Simulation summary

Formula; Symmetry; Theory; Formation energy from the elements [eV/atom]; experimental value
Ca2 N1; #166; vdW-DF-cx; -0.9; -
K3SbS4; Cmc21; LAK; -1.1; -
N2 O6 Sr1; #205; revPBE; -1.0; formation enthalpy = -1.124 eV/atom (298 K)
Cs1 O6 Os2; #227; optB88-vdW; -1.5; -